Simulation summary

Ni₂TiHf (P2₁/m, #11) by DFT-HSE06 (remark: doubtful: it includes the strain energy of another functional's geometry) → energy of formation -0.43 eV per atom
Sn₂Mg₂Ba (P4/nmm, #129) by DFT-r2SCAN → energy of formation -0.58 eV per atom
GaAlZn₄Ag₂Se₈ (Amm2, #38) by DFT-HSE06 → energy of formation -0.77 eV per atom
AlAgMg₆ (I4/mmm, #139) by SG4 (remark: doubtful: it includes the strain energy of another functional's geometry) → energy of formation -0.03 eV per atom